Formula & Symmetry & Case & Theory & Remark & Result \\
\hline
OZn & - & V$_{O}$–Cu$_{Zn}$ complex, minimum-energy configuration at every charge state & HSE06 hybrid DFT & not checked against measurements & shift of the defect formation energy on -1.5% hydrostatic volume change, q = -1, Fermi level pinned at the valence band maximum -154 meV; shift of the defect formation energy on +1.5% hydrostatic volume change, q = -1, Fermi level pinned at the valence band maximum 134 meV; E$_{form}$(ε$_{biax}$ = -2%) − E$_{form}$(ε$_{biax}$ = 0), (001) plane, q = -1, E$_{F}$ = E$_{V}$ -283 meV; E$_{form}$(ε$_{biax}$ = +2%) − E$_{form}$(ε$_{biax}$ = 0), (001) plane, q = -1, E$_{F}$ = E$_{V}$ 231 meV; change in defect formation energy at -1% strain under uniaxial stress along [100] for charge state -1, most favorable orientation, Fermi level at the VBM -59 meV; change in defect formation energy at +1% strain under uniaxial stress along [100] for charge state -1, most favorable orientation, Fermi level at the VBM 10 meV \\
beta-N$_{4}$Si$_{3}$ & #176 & P$_{N}$, minimum-energy configuration at every charge state & HSE06 hybrid DFT & not checked against measurements & shift of the defect formation energy on -1.5% hydrostatic volume change, q = +2, Fermi level pinned at the valence band maximum 304 meV; shift of the defect formation energy on +1.5% hydrostatic volume change, q = +2, Fermi level pinned at the valence band maximum -302 meV; E$_{form}$(ε$_{biax}$ = -2%) − E$_{form}$(ε$_{biax}$ = 0), (001) plane, q = +2, E$_{F}$ = E$_{V}$ 1153 meV; E$_{form}$(ε$_{biax}$ = +2%) − E$_{form}$(ε$_{biax}$ = 0), (001) plane, q = +2, E$_{F}$ = E$_{V}$ -1220 meV; change in defect formation energy at -1% strain under uniaxial stress along [100] for charge state +2, most favorable orientation, Fermi level at the VBM 171 meV; change in defect formation energy at +1% strain under uniaxial stress along [100] for charge state +2, most favorable orientation, Fermi level at the VBM -173 meV \\
zinc-blende GeSi & - & P$_{Si}$–P$_{Ge}$ complex, atomically ordered alloy, global-minimum geometry for each charge state q & HSE06 hybrid DFT & not checked against measurements & change in defect formation energy at -1.5% volumetric strain under hydrostatic deformation, charge state 0 -15 meV; change in defect formation energy at +1.5% volumetric strain under hydrostatic deformation, charge state 0 12 meV; formation energy relative to the unstrained crystal at -2% biaxial strain in the (001) plane, most stable orientation, defect charge 0 -71 meV; formation energy relative to the unstrained crystal at +2% biaxial strain in the (001) plane, most stable orientation, defect charge 0 -16 meV; change in defect formation energy at -1% strain under uniaxial stress along [110] for charge state 0, most favorable orientation -73 meV; change in defect formation energy at +1% strain under uniaxial stress along [110] for charge state 0, most favorable orientation -69 meV \\
GaInO$_{4}$Zn & #10 & Si$_{Ga}$–N$_{O}$ complex, ordered cation sublattice, most stable configuration taken separately for each charge state & HSE06 hybrid DFT & the supercell may bias an open shell's anisotropy; not checked against measurements & shift of the defect formation energy on -1.5% hydrostatic volume change, q = +1, Fermi level pinned at the valence band maximum -3 meV; shift of the defect formation energy on +1.5% hydrostatic volume change, q = +1, Fermi level pinned at the valence band maximum -8 meV; E$_{form}$(ε$_{biax}$ = -2%) − E$_{form}$(ε$_{biax}$ = 0), (001) plane, q = +1, E$_{F}$ = E$_{V}$ -304 meV; E$_{form}$(ε$_{biax}$ = +2%) − E$_{form}$(ε$_{biax}$ = 0), (001) plane, q = +1, E$_{F}$ = E$_{V}$ 249 meV; formation energy relative to the unstrained crystal at -1% strain under [100] uniaxial stress, charge +1, Fermi energy at the valence band edge -33 meV; formation energy relative to the unstrained crystal at +1% strain under [100] uniaxial stress, charge +1, Fermi energy at the valence band edge 32 meV \\
GaN & - & Ni$_{Ga}$, minimum-energy configuration at every charge state & HSE06 hybrid DFT & not checked against measurements & shift of the defect formation energy on -1.5% hydrostatic volume change, q = -1, Fermi level pinned at the valence band maximum 31 meV; shift of the defect formation energy on +1.5% hydrostatic volume change, q = -1, Fermi level pinned at the valence band maximum -33 meV; E$_{form}$(ε$_{biax}$ = +2%) − E$_{form}$(ε$_{biax}$ = 0), (001) plane, q = -1, E$_{F}$ = E$_{V}$ -190 meV; change in defect formation energy at -1% strain under uniaxial stress along [100] for charge state -1, most favorable orientation, Fermi level at the VBM -47 meV; change in defect formation energy at +1% strain under uniaxial stress along [100] for charge state -1, most favorable orientation, Fermi level at the VBM -59 meV \\
zinc-blende GaAs & F-43m & vacancy of As next to interstitial H, in its lowest form at each charge & HSE06 hybrid DFT & - & change in defect formation energy at -1.5% volumetric strain under hydrostatic deformation, charge state 0 -70 meV; change in defect formation energy at +1.5% volumetric strain under hydrostatic deformation, charge state 0 53 meV; formation energy relative to the unstrained crystal at +2% biaxial strain in the (001) plane, most stable orientation, defect charge 0 -42 meV; change in defect formation energy at -1% strain under uniaxial stress along [110] for charge state 0, most favorable orientation -143 meV; change in defect formation energy at +1% strain under uniaxial stress along [110] for charge state 0, most favorable orientation -27 meV \\
diamond cubic Si & Fd-3m & Be on Si's site, in its lowest form at each charge & HSE06 hybrid DFT & - & shift of the defect formation energy on -1.5% hydrostatic volume change, q = -1, Fermi level pinned at the valence band maximum -64 meV; shift of the defect formation energy on +1.5% hydrostatic volume change, q = -1, Fermi level pinned at the valence band maximum 56 meV; ΔE$_{f}$ at -2% biaxial strain in the (001) plane, lowest-energy defect orientation, q = -1, E$_{F}$ = E$_{VBM}$ -298 meV; ΔE$_{f}$ at +2% biaxial strain in the (001) plane, lowest-energy defect orientation, q = -1, E$_{F}$ = E$_{VBM}$ -154 meV; change in defect formation energy at -1% strain under uniaxial stress along [110] for charge state -1, most favorable orientation, Fermi level at the VBM -152 meV; change in defect formation energy at +1% strain under uniaxial stress along [110] for charge state -1, most favorable orientation, Fermi level at the VBM -41 meV \\
C & #227 & Sc$_{C}$, minimum-energy configuration at every charge state & HSE06 hybrid DFT & - & shift of the defect formation energy on -1.5% hydrostatic volume change, q = -1, Fermi level pinned at the valence band maximum 606 meV; shift of the defect formation energy on +1.5% hydrostatic volume change, q = -1, Fermi level pinned at the valence band maximum -596 meV; ΔE$_{f}$ at -2% biaxial strain in the (001) plane, lowest-energy defect orientation, q = -1, E$_{F}$ = E$_{VBM}$ 1233 meV; ΔE$_{f}$ at +2% biaxial strain in the (001) plane, lowest-energy defect orientation, q = -1, E$_{F}$ = E$_{VBM}$ -1686 meV; change in defect formation energy at -1% strain under uniaxial stress along [110] for charge state -1, most favorable orientation, Fermi level at the VBM 268 meV; change in defect formation energy at +1% strain under uniaxial stress along [110] for charge state -1, most favorable orientation, Fermi level at the VBM -434 meV \\
alpha-quartz SiO2 & P3221 & interstitial K, in its lowest form at each charge & HSE06 hybrid DFT & depends on the cell's size; not checked against measurements & shift of the defect formation energy on -1.5% hydrostatic volume change, q = +1, Fermi level pinned at the valence band maximum 91 meV; shift of the defect formation energy on +1.5% hydrostatic volume change, q = +1, Fermi level pinned at the valence band maximum -77 meV; E$_{form}$(ε$_{biax}$ = -2%) − E$_{form}$(ε$_{biax}$ = 0), (001) plane, q = +1, E$_{F}$ = E$_{V}$ 286 meV; E$_{form}$(ε$_{biax}$ = +2%) − E$_{form}$(ε$_{biax}$ = 0), (001) plane, q = +1, E$_{F}$ = E$_{V}$ -202 meV; change in defect formation energy at -1% strain under uniaxial stress along [100] for charge state +1, most favorable orientation, Fermi level at the VBM 33 meV; change in defect formation energy at +1% strain under uniaxial stress along [100] for charge state +1, most favorable orientation, Fermi level at the VBM -60 meV \\
AlN & - & V$_{Al}$–Mg$_{Al}$ complex, minimum-energy configuration at every charge state & HSE06 hybrid DFT & the spin is unsure; not checked against measurements & shift of the defect formation energy on -1.5% hydrostatic volume change, q = -1, Fermi level pinned at the valence band maximum 171 meV; shift of the defect formation energy on +1.5% hydrostatic volume change, q = -1, Fermi level pinned at the valence band maximum -187 meV; E$_{form}$(ε$_{biax}$ = -2%) − E$_{form}$(ε$_{biax}$ = 0), (001) plane, q = -1, E$_{F}$ = E$_{V}$ 500 meV; E$_{form}$(ε$_{biax}$ = +2%) − E$_{form}$(ε$_{biax}$ = 0), (001) plane, q = -1, E$_{F}$ = E$_{V}$ -654 meV; change in defect formation energy at -1% strain under uniaxial stress along [100] for charge state -1, most favorable orientation, Fermi level at the VBM 98 meV; change in defect formation energy at +1% strain under uniaxial stress along [100] for charge state -1, most favorable orientation, Fermi level at the VBM -118 meV \\
Ru & - & Ga$_{Ru}$ & DFT (PBEsol) & this method missed its lab check & hydrostatic strain-induced shift in formation energy at ΔV/V = -1.5% 25 meV; hydrostatic strain-induced shift in formation energy at ΔV/V = +1.5% -30 meV; formation energy shift under -2% in-plane biaxial strain on (001) -30 meV; formation energy shift under +2% in-plane biaxial strain on (001) -25 meV; change in defect formation energy at -1% strain under uniaxial stress along [100] -6 meV; change in defect formation energy at +1% strain under uniaxial stress along [100] -3 meV \\
rhombohedral perovskite AlLaO$_{3}$ & - & Mg$_{Al}$, minimum-energy configuration at every charge state & HSE06 hybrid DFT & rough, as the host's stress is far from linear; the supercell may bias an open shell's anisotropy; not checked against measurements & change in defect formation energy at -1.5% volumetric strain under hydrostatic deformation, charge state 0 146 meV; change in defect formation energy at +1.5% volumetric strain under hydrostatic deformation, charge state 0 -147 meV; change in defect formation energy at +2% biaxial strain in the (001) plane for charge state 0 -423 meV; change in defect formation energy at -1% strain under uniaxial stress along [100] for charge state 0, most favorable orientation 50 meV; change in defect formation energy at +1% strain under uniaxial stress along [100] for charge state 0, most favorable orientation -43 meV \\
4H-CSi & - & Ir$_{i}$, minimum-energy configuration at every charge state & HSE06 hybrid DFT & not checked against measurements & change in defect formation energy at -1.5% volumetric strain under hydrostatic deformation, charge state 0 464 meV; change in defect formation energy at +1.5% volumetric strain under hydrostatic deformation, charge state 0 -447 meV; change in defect formation energy at +2% biaxial strain in the (001) plane for charge state 0 -1152 meV; change in defect formation energy at -1% strain under uniaxial stress along [100] for charge state 0, most favorable orientation 184 meV; change in defect formation energy at +1% strain under uniaxial stress along [100] for charge state 0, most favorable orientation -276 meV \\
B20 CoSi & P213 & In on Co's site & DFT (PBEsol) & not checked against measurements & hydrostatic strain-induced shift in formation energy at ΔV/V = -1.5% 317 meV; hydrostatic strain-induced shift in formation energy at ΔV/V = +1.5% -307 meV; formation energy shift under -2% in-plane biaxial strain on (001) 526 meV; formation energy shift under +2% in-plane biaxial strain on (001) -485 meV; change in defect formation energy at -1% strain under uniaxial stress along [100] 92 meV; change in defect formation energy at +1% strain under uniaxial stress along [100] -90 meV \\
θ-Al2O3 & C2/m & vacancy of O next to a vacancy of O, in its lowest form at each charge & HSE06 hybrid DFT & the supercell may bias an open shell's anisotropy; not checked against measurements & shift of the defect formation energy on -1.5% hydrostatic volume change, q = -1, Fermi level pinned at the valence band maximum -33 meV; shift of the defect formation energy on +1.5% hydrostatic volume change, q = -1, Fermi level pinned at the valence band maximum 18 meV; E$_{form}$(ε$_{biax}$ = -2%) − E$_{form}$(ε$_{biax}$ = 0), (001) plane, q = -1, E$_{F}$ = E$_{V}$ -92 meV; E$_{form}$(ε$_{biax}$ = +2%) − E$_{form}$(ε$_{biax}$ = 0), (001) plane, q = -1, E$_{F}$ = E$_{V}$ 15 meV; formation energy relative to the unstrained crystal at -1% strain under [100] uniaxial stress, charge -1, Fermi energy at the valence band edge 6 meV; formation energy relative to the unstrained crystal at +1% strain under [100] uniaxial stress, charge -1, Fermi energy at the valence band edge -12 meV \\
c-In$_{2}$O$_{3}$ & - & O$_{i}$–O$_{i}$ complex, minimum-energy configuration at every charge state & HSE06 hybrid DFT & the pair may not be bound; not checked against measurements & shift of the defect formation energy on -1.5% hydrostatic volume change, q = +2, Fermi level pinned at the valence band maximum 294 meV; shift of the defect formation energy on +1.5% hydrostatic volume change, q = +2, Fermi level pinned at the valence band maximum -285 meV; ΔE$_{f}$ at -2% biaxial strain in the (001) plane, lowest-energy defect orientation, q = +2, E$_{F}$ = E$_{VBM}$ 302 meV; ΔE$_{f}$ at +2% biaxial strain in the (001) plane, lowest-energy defect orientation, q = +2, E$_{F}$ = E$_{VBM}$ -430 meV; change in defect formation energy at -1% strain under uniaxial stress along [110] for charge state +2, most favorable orientation, Fermi level at the VBM 18 meV; change in defect formation energy at +1% strain under uniaxial stress along [110] for charge state +2, most favorable orientation, Fermi level at the VBM -121 meV \\
hafnon (HfO$_{4}$Si) & - & Ge$_{Hf}$, minimum-energy configuration at every charge state & HSE06 hybrid DFT & not checked against measurements & change in defect formation energy at -1.5% volumetric strain under hydrostatic deformation, charge state 0 -196 meV; change in defect formation energy at +1.5% volumetric strain under hydrostatic deformation, charge state 0 176 meV; change in defect formation energy at -2% biaxial strain in the (001) plane for charge state 0 -690 meV; change in defect formation energy at +2% biaxial strain in the (001) plane for charge state 0 546 meV; change in defect formation energy at -1% strain under uniaxial stress along [100] for charge state 0, most favorable orientation -175 meV; change in defect formation energy at +1% strain under uniaxial stress along [100] for charge state 0, most favorable orientation 126 meV \\
Rh & - & Y$_{Rh}$ & DFT (PBEsol) & this method missed its lab check & hydrostatic strain-induced shift in formation energy at ΔV/V = -1.5% 247 meV; hydrostatic strain-induced shift in formation energy at ΔV/V = +1.5% -244 meV; formation energy shift under -2% in-plane biaxial strain on (111) 480 meV; formation energy shift under +2% in-plane biaxial strain on (111) -485 meV; change in defect formation energy at -1% strain under uniaxial stress along [100] 61 meV; change in defect formation energy at +1% strain under uniaxial stress along [100] -66 meV \\
Ge & - & F$_{i}$–C$_{Ge}$ complex, minimum-energy configuration at every charge state & HSE06 hybrid DFT & - & shift of the defect formation energy on -1.5% hydrostatic volume change, q = -1, Fermi level pinned at the valence band maximum -143 meV; shift of the defect formation energy on +1.5% hydrostatic volume change, q = -1, Fermi level pinned at the valence band maximum 136 meV; ΔE$_{f}$ at -2% biaxial strain in the (001) plane, lowest-energy defect orientation, q = -1, E$_{F}$ = E$_{VBM}$ -364 meV; ΔE$_{f}$ at +2% biaxial strain in the (001) plane, lowest-energy defect orientation, q = -1, E$_{F}$ = E$_{VBM}$ 33 meV; change in defect formation energy at -1% strain under uniaxial stress along [110] for charge state -1, most favorable orientation, Fermi level at the VBM -132 meV; change in defect formation energy at +1% strain under uniaxial stress along [110] for charge state -1, most favorable orientation, Fermi level at the VBM 7 meV \\
β-Ga$_{2}$O$_{3}$ & - & N$_{O}$–F$_{O}$ complex, minimum-energy configuration at every charge state & HSE06 hybrid DFT & the pair may not be bound; not checked against measurements & shift of the defect formation energy on -1.5% hydrostatic volume change, q = +2, Fermi level pinned at the valence band maximum 93 meV; shift of the defect formation energy on +1.5% hydrostatic volume change, q = +2, Fermi level pinned at the valence band maximum -94 meV; E$_{form}$(ε$_{biax}$ = -2%) − E$_{form}$(ε$_{biax}$ = 0), (001) plane, q = +2, E$_{F}$ = E$_{V}$ 462 meV; E$_{form}$(ε$_{biax}$ = +2%) − E$_{form}$(ε$_{biax}$ = 0), (001) plane, q = +2, E$_{F}$ = E$_{V}$ -258 meV; formation energy relative to the unstrained crystal at -1% strain under [100] uniaxial stress, charge +2, Fermi energy at the valence band edge 96 meV; formation energy relative to the unstrained crystal at +1% strain under [100] uniaxial stress, charge +2, Fermi energy at the valence band edge -91 meV \\
W & - & Ni$_{W}$ & DFT (PBEsol) & this method missed its lab check & hydrostatic strain-induced shift in formation energy at ΔV/V = -1.5% -125 meV; hydrostatic strain-induced shift in formation energy at ΔV/V = +1.5% 114 meV; formation energy shift under -2% in-plane biaxial strain on (110) -235 meV; formation energy shift under +2% in-plane biaxial strain on (110) 141 meV; change in defect formation energy at -1% strain under uniaxial stress along [100] -47 meV; change in defect formation energy at +1% strain under uniaxial stress along [100] 25 meV \\
monoclinic HfO$_{2}$ & - & Mg$_{Hf}$, minimum-energy configuration at every charge state & HSE06 hybrid DFT & not checked against measurements & change in defect formation energy at -1.5% volumetric strain under hydrostatic deformation, charge state 0 2 meV; change in defect formation energy at +1.5% volumetric strain under hydrostatic deformation, charge state 0 17 meV; change in defect formation energy at -2% biaxial strain in the (001) plane for charge state 0 -78 meV; change in defect formation energy at +2% biaxial strain in the (001) plane for charge state 0 -12 meV; formation energy relative to the unstrained crystal at -1% strain under [100] uniaxial stress, defect charge 0 30 meV; formation energy relative to the unstrained crystal at +1% strain under [100] uniaxial stress, defect charge 0 -28 meV \\
HfO$_{4}$Zr & #7 & V$_{O}$–N$_{O}$ complex, atomically ordered alloy, global-minimum geometry for each charge state q & HSE06 hybrid DFT & the supercell may bias an open shell's anisotropy; not checked against measurements & change in defect formation energy at -1.5% volumetric strain under hydrostatic deformation, charge state 0 6 meV; change in defect formation energy at +1.5% volumetric strain under hydrostatic deformation, charge state 0 -5 meV; change in defect formation energy at -2% biaxial strain in the (001) plane for charge state 0 -95 meV; formation energy relative to the unstrained crystal at -1% strain under [100] uniaxial stress, defect charge 0 -20 meV; formation energy relative to the unstrained crystal at +1% strain under [100] uniaxial stress, defect charge 0 21 meV \\
zinc-blende AlAs & F-43m & As on Al's site, in its lowest form at each charge & HSE06 hybrid DFT & not checked against measurements & shift of the defect formation energy on -1.5% hydrostatic volume change, q = +1, Fermi level pinned at the valence band maximum 39 meV; shift of the defect formation energy on +1.5% hydrostatic volume change, q = +1, Fermi level pinned at the valence band maximum -37 meV; E$_{form}$(ε$_{biax}$ = -2%) − E$_{form}$(ε$_{biax}$ = 0), (001) plane, q = +1, E$_{F}$ = E$_{V}$ 119 meV; E$_{form}$(ε$_{biax}$ = +2%) − E$_{form}$(ε$_{biax}$ = 0), (001) plane, q = +1, E$_{F}$ = E$_{V}$ 66 meV; formation energy relative to the unstrained crystal at -1% strain under [110] uniaxial stress, charge +1, Fermi energy at the valence band edge 71 meV; formation energy relative to the unstrained crystal at +1% strain under [110] uniaxial stress, charge +1, Fermi energy at the valence band edge 14 meV \\